Formula, Symmetry, System, Theory, Remark, Result
trigonal KZr2N3, "P-3m1, no. 164", -, DFT-r2SCAN, -, calculated Eg^dir 2.59 eV
Al(100) on BaSnO3(100), -, -, r2SCAN+rVV10, -, minimum atom–atom distance between film and substrate 1.89 Å; interface dipole Δ 1.66 eV
La2Th2O7, R-3m, "partner: Al(001), face: (0 0 1)", DFT-r2SCAN, -, work of adhesion Wad on Al(001) (r2SCAN) 0.82 J/m²; adhesion-to-cohesion ratio for contact with aluminum (001) at the r²SCAN level 0.38
Cu3Au(111) in contact with C-ended MoC(0001), -, -, r2SCAN+rVV10, -, interface separation energy 3.67 J/m²; work of adhesion (capped at twice the metal surface energy) 3.26 J/m²; Young contact angle θY 0 degrees; vertical distance across the interface 1.56 Å
La2BiO2(103) on KTaO3(110), -, -, r2SCAN+rVV10, -, minimum atom–atom distance between film and substrate 1.99 Å; interface dipole Δ -0.559 eV
"CaSe(100) on RbGeI3(110), lattice match 2", -, -, r2SCAN+rVV10, -, work of separation per unit area 0.208 J/m²; minimum atom–atom distance between film and substrate 3.18 Å; interface dipole Δ 0.000314 eV
ZrWNi6, P-6m2, -, DFT-r2SCAN, -, compression modulus 228 GPa
rhombohedral MnTi3N4, "R-3m, no. 166", -, DFT-r2SCAN, -, formation energy per atom -1.58 eV atom⁻¹
β-Al0.5Ga1.5O3/β-Al1.5Ga0.5O3 on β-AlGaO3(010), -, -, a dielectric-dependent hybrid+SOC, this method failed a lab check: barrier for holes, VBO (β-Al0.5Ga1.5O3 relative to β-Al1.5Ga0.5O3) 0.210 eV
Pnma Ni2Si(100) on P63/mmc Zn(0001), -, -, r2SCAN+rVV10, -, work of separation per unit area 2.60 J/m²; minimum atom–atom distance between film and substrate 2.35 Å; V_CPD 0.404 eV
"AlAs(100) on CaS(100), lattice match 2", -, -, r2SCAN+rVV10, -, work of separation per unit area 0.664 J/m²; minimum atom–atom distance between film and substrate 2.28 Å; interface dipole Δ 2.01 eV
"Fm-3m DyH2(110) on P63mc GaN(11-20), fit 3", -, -, r2SCAN+rVV10, -, minimum atom–atom distance between film and substrate 1.71 Å; interface dipole Δ -2.38 eV